compound  space group  functional  result  measured
monoclinic LiMnO2  P21/c, No. 14  r2SCAN+U+rVV10  calculated least direct gap 1.64 eV  -
Tl2Hg3Te4  P42/nnm  r2SCAN+rVV10  formation energy -0.13 eV per atom  -
α-SnSe  Pnma  optB86b-vdW  formation energy -0.47 eV per atom  formation enthalpy = -21.7 kcal/mol (298 K, hot-zone calorimetry)
Lu6AgC2Bi  Fm-3m  r²SCAN  volume 21.4 Å³ per atom  -